Computed values

Ni2Sr2GeN [#71]
functional: r2SCAN
reflectance (λ = 450 nm): 42 %
reflectance (λ = 550 nm): 53 %
reflectance (λ = 633 nm): 49 %
reflectance (λ = 650 nm): 48 %

Zr9Ni11 [I4/m]
functional: r2SCAN
reflectance (λ = 450 nm): 52 %
reflectance (λ = 550 nm): 50 %
reflectance (λ = 633 nm): 50 %
reflectance (λ = 650 nm): 51 %

AuCaSb [#194]
functional: r2SCAN
reflectance (λ = 450 nm): 48 %
reflectance (λ = 550 nm): 53 %
reflectance (λ = 633 nm): 53 %
reflectance (λ = 650 nm): 54 %

IrNiTa4 [#97]
functional: r2SCAN
reflectance (λ = 450 nm): 57 %
reflectance (λ = 550 nm): 57 %
reflectance (λ = 633 nm): 58 %
reflectance (λ = 650 nm): 58 %